a Ge dangling bond (backed by two Ge and one Si) near the interface of SiO2 on relaxed Si0.25Ge0.75(001), 0.5 Å into the Si0.25Ge0.75 from interface 2, total charge 0, reaction: Ge• + HCl → Ge-Cl + H by r2SCAN + transition-state theory with a kT/h prefactor (remark: one path at one site in one model; the released atom ends up bonded, not free; more than one step, with one saddle converged; not checked against measurements) → zero-point-corrected log10 of the reverse reaction rate in s⁻¹ at 125 °C 1.6, zero-point-corrected log10 of the reverse reaction rate in s⁻¹ at 400 °C 6.4
cubic yttrium(III) oxide, Ti dopant on an Y site, charge +2, spin 1/2, on the Y site with 6 O at a mean 2.28 Å, about C1 symmetry, nucleus: Ti with 5 O at 1.85 to 2.13 Å, part of the defect, 2.93 Å from the atom with the most spin by r2SCAN on HSE06 geometries (remark: transition-metal guests' couplings missed their lab check; in a test radical the isotropic part was over 25% off the all-electron value) → A_iso(⁴⁷Ti) 1.90 MHz, dipolar hyperfine constant T for ⁴⁷Ti (A∥ = a_iso + 2T) 0.17 MHz
hydroxylated (101) face of α-cristobalite SiO2 with 4.9 OH nm⁻² present as single silanols, band of the Si-O stretch of OH bonded to Si (the lower in wavenumber of 2 such; 2 modes per cell) at the reacting site after the step O-H* + Mo(NMe2)4 → O-Mo(NMe2)3* + HNMe2, cell area 1.6 nm² by DFT (PBEsol) (remark: such values missed their lab check in r2SCAN+rVV10; the product may have lower forms) → intensity-weighted mean harmonic frequency 891 cm^-1
the gas-phase dissociative ionization e⁻ + TeH(hmds) → TeH⁺ + hmds + 2 e⁻, hmds: bis(trimethylsilyl)amido by PBE0-D3(BJ)//ωB97X-D3(BJ) (remark: not checked against measurements) → thermochemical threshold at 0 K 11.32 eV
free-standing (100) slab of nonpolar orthorhombic (Pbcn) Hf0.5Zr0.5O2 with 5 cation layers, indices based on a 4.9 × 5.7 × 5.2 Å unit cell, layered Hf/Zr ordering, bare surfaces by PBEsol on r2SCAN+rVV10 geometries (remark: not checked against measurements; it may have no barrier to the lower form; only metastable) → E_surf (mean of both faces) 1.9 J m⁻², energy above the bulk monoclinic (P21/c) polymorph 834.3 meV per cation, absolute electrostatic potential energy difference between the vacuum regions on either side of the slab 0.00 eV
elementary step AlH(CH3)2* → Al(CH3)2* + H* on CoAl(110) (Al/Co termination, CH3 precoverage 6.6 nm⁻²), surface cell area 0.91 nm² by harmonic transition-state theory on RPBE//rev-vdW-DF2 (remark: the layer rearranges into a higher form than its reference, and a lower one may exist; an adsorbed state may be short-lived) → log10 of the reverse rate coefficient in s⁻¹ per surface site at 300 °C, for unit coverages of the reacting species 12.2
amorphous In-Ga oxide (In:Ga = 1:1), O atom (bonded to 1 In and 2 Ga at 1.94 to 2.04 Å), defect-free, quenched sample 7 by DFT (r2SCAN) (remark: such values missed their lab check; a learned potential made the glass) → ¹⁷O C_Q 5.71 MHz, quadrupolar asymmetry parameter ηQ 0.58
non-crystalline In-Zn oxide of metal composition In:Zn = 1:1, O atom (bonded to 2 In and 3 Zn; to 2 In and 2 Zn without the defect; 3.15 Å from the defect) at an O vacancy (charge +2; the missing O was bonded to 2 In and 2 Zn; nearest metals In at 2.1 Å, In at 2.2 Å, Zn at 2.4 Å, Zn at 2.7 Å and Zn at 3.3 Å) by DFT (r2SCAN) (remark: such values missed their lab check; a learned potential made the glass) → ¹⁷O C_Q 3.74 MHz, quadrupolar asymmetry parameter ηQ 0.22